{"compound": "substitutional N on the O site in amorphous In-Ga-O (In:Ga = 1:1)", "system": "at an O position whose bonds measured 1.82 and 2.01 Å to Ga and 2.16 and 2.20 Å to In before the defect was created", "method": "r2SCAN meta-GGA", "remark": "a learned potential made the glass; not checked against measurements, and a related check on crystals missed; a single hole may be bound too weakly; one site in one model; includes a lasting rearrangement of the glass", "effective U of the defect [eV]": -0.96}
{"compound": "an O vacancy near the interface of amorphous Al2O3 on amorphous In3GaZn2O8", "system": "2.3 Å into the amorphous In3GaZn2O8 from interface 1, at a site bonded to 2 Ga + 1 Zn", "method": "HISS", "remark": "one site in one model; includes a wider rearrangement of the stack; not converged with the cell's size; a lower structure may be missing; the same calculation in HSE06 missed its lab check", "effective correlation energy U for defect charge q = +1 [eV]": -1.35}
{"compound": "an interstitial O2 molecule in amorphous Ga-Zn oxide (Ga:Zn = 1:2)", "system": "at a site beside a void where it rests at charge 0 as a triplet O2 molecule, with O bonded to no metal, and O bonded to no metal", "method": "HSE06 hybrid DFT", "remark": "a learned potential made the glass; not checked against measurements, and a related check on crystals missed; one site in one model", "effective U of the defect [eV]": -0.13}
{"compound": "N on O's site in amorphous In-Ga-Zn oxide (In:Ga:Zn = 2:1:2)", "system": "at an O site originally bonded to Ga at 1.82 Å, In at 2.17 Å, In at 2.27 Å, In at 2.31 Å", "method": "r2SCAN meta-GGA", "remark": "a learned potential made the glass; not checked against measurements, and a related check on crystals missed; a single hole may be bound too weakly; one site in one model", "effective U of the defect [eV]": -0.01}
{"compound": "extra O atom at an interstitial site near the amorphous Al2O3/amorphous InGa3Zn2O8 interface", "system": "host a-Al2O3, depth from interface 2: 2.9 Å, bonded neighbors: 4 Al at q = +2, 3 Al at q = -2", "method": "HISS", "remark": "one site in one model; the defect moves or rebonds away from this site; the same calculation in HSE06 missed its lab check", "effective correlation energy U for defect charge q = +1 [eV]": -0.69}
{"compound": "a Si vacancy near the interface of SiO2 on Si0.75Ge0.25(001) strained to Si", "system": "8.9 Å into the Si0.75Ge0.25 from interface 2, at a site bonded to 1 Ge + 3 Si", "method": "HISS", "remark": "one site in one model; not converged with the cell's size; the same calculation in HSE06 missed its lab check", "effective correlation energy U for defect charge q = +1 [eV]": 0.40}
{"compound": "an O dangling bond (backed by one Hf) near the interface of amorphous HfO2 on monolayer WS2", "system": "2.0 Å into the amorphous HfO2 from interface 1", "method": "r²SCAN+rVV10", "remark": "one site in one model; the same calculation in HSE06 missed its lab check", "effective correlation energy U for defect charge q = 0 [eV]": 0.32}
{"compound": "O vacancy close to the interface of polar 4H-SiC surfaces with nitrided SiO2", "system": "SiO2/Si-face 4H-SiC(0001) after nitridation, within the amorphous SiO2 layer 4.6 Å from interface 1, bonded neighbors of the site: 2 Si", "method": "TASK", "remark": "one site in one model; the same calculation in HSE06 missed its lab check", "effective correlation energy U for defect charge q = +1 [eV]": -0.93, "effective correlation energy U for defect charge q = 0 [eV]": 4.79}
{"compound": "N_O in amorphous In-Ga-Zn-O (In:Ga:Zn = 3:2:1)", "system": "original O-site coordination: Ga, Zn and In at 1.82, 1.88 and 2.14 Å, respectively", "method": "HSE06 hybrid DFT", "remark": "a learned potential made the glass; not checked against measurements, and a related check on crystals missed; a single hole may be bound too weakly; one site in one model", "effective U of the defect [eV]": -0.15}
{"compound": "interstitial O in amorphous In-Ga-Zn oxide (In:Ga:Zn = 1:3:6)", "system": "at a site where it rests at charge 0 as a peroxide ion, with O bonded to Zn at 2.04 Å, In at 2.27 Å, Zn at 2.34 Å, and O bonded to Zn at 1.99 Å, Zn at 2.12 Å", "method": "HSE06 (relaxed in HSE06)", "remark": "a learned potential made the glass; not checked against measurements, and a related check on crystals missed; one site in one model", "effective U of the defect [eV]": -0.34}
{"compound": "interstitially incorporated H close to where the Al2O3 film meets the 4H-SiC(0001) substrate", "system": "4.9 Å into the amorphous Al2O3 from interface 1, the Si face, (0001), of 4H-SiC against Al2O3, bonded to 1 O at charge +1, bonded to 2 Al at charge -1", "method": "TASK", "remark": "one site in one model; its depth differs with its charge; the same calculation in HSE06 missed its lab check", "effective correlation energy U for defect charge q = 0 [eV]": -2.93}
{"compound": "N_O in low-density a-InGaZnO4 (4.75 g/cm³)", "system": "O site with d(O–Ga) = 1.86 Å and d(O–Zn) = 1.96, 2.00, 2.07 Å in the defect-free cell", "method": "HISS", "remark": "a learned potential made the glass; not checked against measurements, and a related check on crystals missed; a single hole may be bound too weakly; one site in one model", "effective U of the defect [eV]": 0.38}
{"compound": "interstitial H near the interface of SiO2 on Si(001) (model 2)", "system": "0.1 Å into the Si from interface 2, bonded to 2 Si at charge +1, bonded to 1 Si at charge -1", "method": "HISS", "remark": "one site in one model; includes a wider rearrangement of the stack; its depth differs with its charge; the same calculation in HSE06 missed its lab check", "effective correlation energy U for defect charge q = 0 [eV]": 0.36}
{"compound": "extra O atom at an interstitial site near the amorphous HfO2/amorphous InGaZn4O7 interface", "system": "3.1 Å into the amorphous InGaZn4O7 from interface 1, bonded to 1 Ga + 1 In + 2 Zn at charge 0, bonded to 1 Ga + 1 In + 2 Zn at charge -2", "method": "r2SCAN meta-GGA", "remark": "one site in one model; includes a wider rearrangement of the stack; the same calculation in HSE06 missed its lab check", "effective correlation energy U for defect charge q = -1 [eV]": -0.11}
{"compound": "a Ga vacancy near the interface of pseudomorphic Al0.5Ga0.5N on GaN(0001)", "system": "6.0 Å into the Al0.5Ga0.5N from interface 2, the N face, (000-1), of GaN against Al0.5Ga0.5N, at a site bonded to 4 N", "method": "r2SCAN meta-GGA", "remark": "one site in one model; the same calculation in HSE06 missed its lab check", "effective correlation energy U for defect charge q = -1 [eV]": 0.42}
{"compound": "an O vacancy near the interface of SiO2 on the polar faces of GaN", "system": "5.9 Å into the amorphous SiO2 from interface 2, the N face, (000-1), of GaN against SiO2, at a site bonded to 2 Si", "method": "TASK", "remark": "one site in one model; includes a wider rearrangement of the stack; not converged with the cell's size; the same calculation in HSE06 missed its lab check", "effective correlation energy U for defect charge q = +1 [eV]": -0.24}
{"compound": "N_O in amorphous In-Ga-Zn-O (In:Ga:Zn = 2:1:1)", "system": "original O-site coordination: Ga, Zn and In at 1.79, 1.93 and 2.08 Å, respectively", "method": "HSE06 (relaxed in HSE06)", "remark": "a learned potential made the glass; not checked against measurements, and a related check on crystals missed; one site in one model", "effective U of the defect [eV]": 0.49}
{"compound": "N_O in amorphous In-Ga-Zn-O (In:Ga:Zn = 5:1:6)", "system": "at an O position whose bonds measured 2.02 and 2.03 Å to Zn and 2.17 and 2.19 Å to In before the defect was created", "method": "DD-PBE0", "remark": "a learned potential made the glass; not checked against measurements, and a related check on crystals missed; a single hole may be bound too weakly; one site in one model", "effective U of the defect [eV]": 0.02}
{"compound": "interstitial molecular O2 in amorphous indium gallium oxide (In:Ga = 1:2)", "system": "next to a cavity, relaxed structure at charge 0: triplet O2 bound to In through one O at 2.61 Å, second O not metal-bound", "method": "HISS", "remark": "a learned potential made the glass; not checked against measurements, and a related check on crystals missed; one site in one model", "effective U of the defect [eV]": 0.08}
{"compound": "N on O's site in amorphous Ga-Zn oxide (Ga:Zn = 1:1)", "system": "at an O site originally bonded to Ga at 1.79 Å, Zn at 1.90 Å, Zn at 1.95 Å", "method": "DD-PBE0", "remark": "a learned potential made the glass; not checked against measurements, and a related check on crystals missed; a single hole may be bound too weakly; one site in one model; includes a lasting rearrangement of the glass", "effective U of the defect [eV]": 0.46}
{"compound": "N_O in amorphous In-Ga-Zn-O (In:Ga:Zn = 10:1:1)", "system": "in place of an O atom that had three In nearest neighbors at 2.09, 2.15 and 2.18 Å", "method": "DD-PBE0", "remark": "a learned potential made the glass; not checked against measurements, and a related check on crystals missed; a single hole may be bound too weakly; one site in one model", "effective U of the defect [eV]": 0.37}
{"compound": "an O vacancy near the interface of Al2O3 on Al0.25Ga0.75N(0001)", "system": "3.0 Å into the amorphous Al2O3 from interface 1, the Ga face, (0001), of Al0.25Ga0.75N against Al2O3, at a site bonded to 4 Al", "method": "HSE06 hybrid DFT", "remark": "one site in one model; a lower structure may be missing; this method missed its lab check", "effective correlation energy U for defect charge q = +1 [eV]": 0.13}
{"compound": "near-interfacial V_Si center in a Si4O5N2-on-Si(001) stack", "system": "8.9 Å into the Si from interface 2, at a site bonded to 4 Si", "method": "HSE06 hybrid DFT", "remark": "one site in one model; a nearby site is lower; a lower state of another sort isn't counted; a broken-symmetry spin state; this method missed its lab check", "effective correlation energy U for defect charge q = +1 [eV]": 0.14, "effective correlation energy U for defect charge q = 0 [eV]": 0.64}
{"compound": "interstitial molecular O2 in amorphous indium gallium oxide (In:Ga = 3:1)", "system": "next to a void, where at charge 0 it settles as molecular O2 in the triplet state, both O atoms lacking bonds to metal cations", "method": "HSE06 (relaxed in HSE06)", "remark": "a learned potential made the glass; not checked against measurements, and a related check on crystals missed; one site in one model", "effective U of the defect [eV]": -0.24}
{"compound": "substitutional N on the O site in amorphous Ga-Zn-O (Ga:Zn = 5:1)", "system": "at an O site with original bond lengths of 1.80 and 1.83 Å (Ga–O) and 2.03 Å (Zn–O)", "method": "HISS", "remark": "a learned potential made the glass; not checked against measurements, and a related check on crystals missed; a single hole may be bound too weakly; one site in one model", "effective U of the defect [eV]": 0.26}
{"compound": "As vacancy near the interface of Al2O3 on cation-terminated In0.5Ga0.5As(001)", "system": "interface 2: lower cation-terminated In0.5Ga0.5As(001) against Al2O3, depth in In0.5Ga0.5As: 1.9 Å, nearest neighbors of site: 2 Ga + 2 In", "method": "TASK", "remark": "one site in one model; the defect moves or rebonds away from this site; includes a wider rearrangement of the stack; the same calculation in HSE06 missed its lab check", "effective correlation energy U for defect charge q = -2 [eV]": -0.75}
{"compound": "interstitial O in amorphous In-Ga-Zn oxide (In:Ga:Zn = 3:1:1)", "system": "at a site where it rests at charge 0 as a peroxide ion, with O bonded to Zn at 1.97 Å, Ga at 2.04 Å, and O bonded to In at 2.09 Å, In at 2.19 Å", "method": "HISS", "remark": "a learned potential made the glass; not checked against measurements, and a related check on crystals missed; a single hole may be bound too weakly; one site in one model", "effective U of the defect [eV]": -1.61}
{"compound": "substitutional N on the O site in amorphous In-Zn-O (In:Zn = 1:2)", "system": "threefold O site in the pristine host, with Zn at 1.88 Å and In at 2.03 and 2.05 Å", "method": "HSE06 hybrid DFT", "remark": "a learned potential made the glass; not checked against measurements, and a related check on crystals missed; a single hole may be bound too weakly; one site in one model", "effective U of the defect [eV]": 0.04}
{"compound": "N_O in amorphous In-Ga-Zn-O (In:Ga:Zn = 5:1:3)", "system": "site-averaged value", "method": "HISS", "remark": "a learned potential made the glass; not checked against measurements, and a related check on crystals missed; a single hole may be bound too weakly", "effective U of the defect [eV]": 0.15}
{"compound": "Ga vacancy near the interface of Al2O3 on GaN(0001)", "system": "in GaN, 6.1 Å from interface 1 (GaN (0001), Ga face, against Al2O3), 4 N neighbours", "method": "HISS", "remark": "one site in one model; the defect moves or rebonds away from this site; the same calculation in HSE06 missed its lab check", "effective correlation energy U for defect charge q = +3 [eV]": 1.19}
{"compound": "interstitial O in amorphous In-Ga-Zn oxide (In:Ga:Zn = 1:2:1)", "system": "at a site where it rests at charge 0 as a peroxide ion, with O bonded to Zn at 2.08 Å, Ga at 2.17 Å, In at 2.22 Å, and O bonded to Ga at 2.12 Å, In at 2.18 Å", "method": "HISS", "remark": "a learned potential made the glass; not checked against measurements, and a related check on crystals missed; a single hole may be bound too weakly; one site in one model; a lower form of another sort isn't counted", "effective U of the defect [eV]": -1.46}
{"compound": "oxygen interstitial defect in amorphous In-Ga-Zn oxide of metal composition In:Ga:Zn = 1:3:2", "system": "peroxide site, bond lengths at q = 0: O(1)–Ga 1.87 Å, O(1)–Zn 2.03 Å, O(2)–Zn 2.13 Å, O(2)–In 2.20 Å", "method": "HSE06 (relaxed in HSE06)", "remark": "a learned potential made the glass; not checked against measurements, and a related check on crystals missed; one site in one model; includes a lasting rearrangement of the glass", "effective U of the defect [eV]": -0.86}